{"formula": "SiMe3F adsorbed on bare C54-TiSi2(001)", "case": "molecular adsorption, coverage 0.64 nm⁻²", "xc": "optB88-vdW", "remark": "the thin slab distorts; the surface is metastable, as it has a lower form; at best metastable, as a reacted form is lower in r2SCAN+rVV10", "shortest F-Ti bond length between adsorbate and surface [Å]": 2.16}
{"formula": "SiF2 adsorbed at the bare (100) facet of TiN", "case": "molecular adsorption, coverage 0.86 nm⁻²", "xc": "r²SCAN+rVV10", "shortest F-Ti bond length between adsorbate and surface [Å]": 2.19, "shortest Si-N bond length between adsorbate and surface [Å]": 1.80, "largest Δr(Si–F) upon adsorption [Å]": 0.120}
{"formula": "ClF3 on pristine rutile-type TiO2(110)", "case": "molecular adsorption, coverage 0.87 nm⁻²", "xc": "r²SCAN+rVV10", "remark": "at best metastable, as a reacted form is lower in r2SCAN+rVV10", "shortest F-Ti bond length between adsorbate and surface [Å]": 2.06, "largest Δr(Cl–F) upon adsorption [Å]": 0.201}